DFT results

crystal, system, method, remark, shear DW width (FK model) [nm]
pair of identically oriented GaS monolayers undergoing interlayer slip from AbbA BccB to AbbA CaaC stacking, "4 GPa pressure applied perpendicular to the layers, first letter is the lowest site, anion sites in capitals", DFT (LDA), the same calculation in r2SCAN+rVV10 missed its lab check, 2.34